{"formula": "eta2-CuAl", "sg": "C2/m", "case": "(111) top surface, current in that plane and perpendicular to [1-10], single crystal with fully diffuse surfaces", "xc": "r2SCAN + a Boltzmann size-effect model", "remark": "not checked against measurements; its bulk resistivity comes from a calculation that missed its lab check", "resistivity of a 5 nm wide square wire at 295 K [μΩ cm]": 26.5, "resistivity of a 10 nm wide square wire at 295 K [μΩ cm]": 15.4, "resistivity of a 20 nm wide square wire at 295 K [μΩ cm]": 9.72}
{"formula": "gas-phase dissociative electron attachment e⁻ + Al(CH2tBu)Cl2 → Al(CH2tBu)Cl⁻ + Cl", "xc": "ωB97M-V//ωB97X-D3(BJ)", "remark": "not checked against measurements", "thermochemical reaction threshold ΔE(0 K) [eV]": 3.54}
{"formula": "thermal ALD of Mo on Mo(110) using Mo(N(CH3)2)4 and O3", "case": "doses: 10 Pa for 2 s then 100 Pa for 10 s, with 5 s purges", "xc": "a mean-field microkinetic model on optB88-vdW//rev-vdW-DF2 (worse than guessing on published processes)", "remark": "this model missed its lab check; the model has no sink for the precursor's carbon, so any that stays limits growth; saturation is unsure, as dense layers rebuild the surface; no growth of Mo, with solid MoO2 favoured; that may be false, as this functional puts deposition too far uphill", "net Mo GPC at 100 °C [atoms/nm²]": 0.00, "net Mo GPC at 200 °C [atoms/nm²]": 0.00, "net Mo GPC at 300 °C [atoms/nm²]": 0.00}
{"formula": "NiSi", "sg": "Pnma, #62", "case": "F bound to the Ni vacancy, fluorine with 2 Si in its first coordination shell", "xc": "r2SCAN", "shortest F-Si interatomic distance [Å]": 1.81, "F–vacancy distance (vacancy on the nearest ideal Ni site) [Å]": 1.05}
{"formula": "non-crystalline InGaZnO4 formed by cooling at 3 kelvin per picosecond", "case": "O atom (bonded to 1 In, 1 Ga and 1 Zn; 2.97 Å from the defect) at an O vacancy (charge +2; the missing O was bonded to 2 In, 1 Ga and 1 Zn; nearest metals In at 2.3 Å, Zn at 2.4 Å, In at 2.4 Å, Ga at 2.7 Å and Zn at 3.2 Å)", "xc": "LAK on r2SCAN geometries", "remark": "such values missed their lab check; a learned potential made the glass", "¹⁷O quadrupole coupling constant (C_Q) [MHz]": 4.86}
{"formula": "O(2×2)/Ru(0001) surface with hcp-site O at 1/4 ML coverage", "case": "surface Ru atom (bonded to O and 9 Ru, and to Mo of the adsorbate; 1.2 Å below the adsorbate-free surface's top heavy atom) beside intact adsorbed Mo(NMe2)4, θ = 0.99 nm⁻²", "xc": "r2SCAN+rVV10", "remark": "partly dissociated, with a bond stretched by over 18%", "Ru–O bond length [Å]": 2.04, "smallest bonded Ru–Ru distance [Å]": 2.57, "largest bond length d(Ru–Ru) [Å]": 2.83, "interatomic distance of the Ru-Mo bond (substrate to adsorbate) [Å]": 2.48}
{"formula": "interstitial H at the coincidence interface of Al-terminated θ-CuAl2(001) with O-terminated α-quartz SiO2(0001)", "case": "one solute atom per 1.08 nm², matched at 3:5 surface cells, rotated by 15°, SiO2 strained by 3.5% and -0.4%", "xc": "RPBE", "remark": "not checked against measurements; an idealized interface, with no sites tried inside the SiO2; the partner has distorted", "E_seg,min (bulk interstitial reference in CuAl2, negative = bound) [eV]": -0.62}
{"formula": "m-HfO2", "case": "As substituting for Hf, total magnetic moment 1 μB for q = -2 and 0 μB for q = -3", "xc": "HSE06", "remark": "one charge is never the lowest (negative U); the same atoms are lower as another defect; the host also self-traps holes; such energies were too low in their lab check", "E_em for hole capture at q = -3 (vertical, if radiative) [eV]": 3.86}